Simulation summary

Compound  Symmetry  Case  Method  Remark  Result
PdSi  Pnma, no. 62  MnP-type, b < a < c, uniaxial tension along [100], all other stress components relaxed  DFT-PBEsol  past the first instability in r2SCAN  true tensile stress (at 15% tensile strain) 12.1 GPa; true tensile stress (at 17.5% tensile strain) 13.6 GPa; true tensile stress (at 20% tensile strain) 14.6 GPa; true tensile stress (at 21.4% tensile strain) 14.8 GPa; true tensile stress (at 22% tensile strain) 14.8 GPa; true tensile stress (at 22.5% tensile strain) 14.7 GPa
a-SiO$_2$ with surface Si–CH$_3$ groups (4.1 nm⁻²)  -  one impact of a neutral 35 eV Ar atom, 0° incidence, aimed 0.1 Å from the midpoint of the widest opening between the uppermost atoms, line of flight 1.83 Å from an O atom lying 1.7 Å beneath the top and 1.53 Å from another O atom lying 2.5 Å beneath the top, T$_{slab}$ = 0 K, at the force maximum on the projectile  RPBE on r²SCAN geometries  not checked against measurements; one trajectory, not a mean; a learned potential made the glass  potential energy (relative to the slab at rest and the projectile far away) 16.31 eV
V_As centre in the near-interface region of Al$_2$O$_3$ on cation-terminated In$_{0.5}$Ga$_{0.5}$As(001)  -  4.9 Å deep in In$_{0.5}$Ga$_{0.5}$As, measured from interface 1 (upper cation-terminated (001) face of In$_{0.5}$Ga$_{0.5}$As against Al$_2$O$_3$), 2 Ga + 2 In neighbours  DFT-HSE06  one site in one model; one charge is only metastable; includes a wider rearrangement of the stack; not converged with the cell's size; this method missed its lab check  transition level above valence band of In0.5Ga0.5As (+3/+1) -0.27 eV; transition level below conduction band of In0.5Ga0.5As (+3/+1) 0.78 eV; transition level above valence band of amorphous Al2O3 (+3/+1) 2.13 eV; transition level below conduction band of amorphous Al2O3 (+3/+1) 3.31 eV; transition level above valence band of In0.5Ga0.5As (+2/+1) -0.56 eV; transition level below conduction band of In0.5Ga0.5As (+2/+1) 1.08 eV
zircon-type O$_4$SiZr  -  Au$_{i}$ migration, path: the lowest for long-range travel along one line, charge -1  DFT-PBEsol  a rival form or path lies close; not checked against measurements  lowest principal value of the saddle's elastic dipole less the ground state's orientation average (positive if it expands the crystal) -2.6 eV; middle principal value of the saddle's elastic dipole less the ground state's orientation average (positive if it expands the crystal) 0.4 eV; highest principal value of the saddle's elastic dipole less the ground state's orientation average (positive if it expands the crystal) 3.6 eV
thermal ALD of CuAl2 on Al/Cu-terminated θ-CuAl2(101) from Cu(dmap)2, then Al(N(CH3)2)3, then H2  -  doses: 10 Pa for 2 s then 100 Pa for 10 s then 100 Pa for 10 s, with 5 s purges, dmap: 1-dimethylamino-2-propoxide  a mean-field microkinetic model on r²SCAN+rVV10//rev-vdW-DF2 (worse than guessing on published processes)  this model missed its lab check; the precursor already loosens a ligand as it lands; the model has no sink for the precursor's carbon, so any that stays limits growth; saturation is unsure, as dense layers rebuild the surface; no growth of CuAl2, with solid Al2O3 favoured; that may be false, as this functional puts deposition too far uphill; the co-reactant alone keeps depositing its own metal  net Al growth per cycle (300 °C) -0.0066 atoms/nm²; net Cu growth per cycle (300 °C) 0.00 atoms/nm²
bare Ir(111)  -  C atom (bonded to 2 H, N and C; C-N 1.47 Å, C-C 1.52 Å; one of 3 alike) of intact adsorbed Zr(NEtMe)4, coverage 0.63 per nm²  r²SCAN ΔSCF on r²SCAN+rVV10 geometries  its lab check passed, but had no case like this  core-level C 1s binding energy (from the Fermi level, calibrated to one measured line) 284.64 eV
reaction Ru(MeCp)2* + O* → Ru(cyclo[C(CH2)CHCHCHCH])(MeCp)* + OH* on Ru(0001) precovered with 7.5 O per nm²  -  1.59 nm² surface supercell  RPBE//rev-vdW-DF2  the clean surface's cell may differ in width  energy of the transition state less that on the clean surface, both relative to the gas 0.24 eV
rhombohedral AlLaO$_3$  -  Ca-for-La substitution, minimum-energy configuration at every charge state  DFT-HSE06  rough, as the host's stress is far from linear; the supercell may bias an open shell's anisotropy; not checked against measurements  slope of the formation energy with tensile biaxial strain in the (001) plane (charge +1, Fermi level at the valence band top) -6 meV/%; slope of the formation energy with tensile strain under uniaxial stress along [100] (charge +1, Fermi level at the valence band top, minimum over orientations) -68 meV/%; slope of the formation energy with tensile strain under uniaxial stress along [100] (charge +1, Fermi level at the valence band top, maximum over orientations) 32 meV/%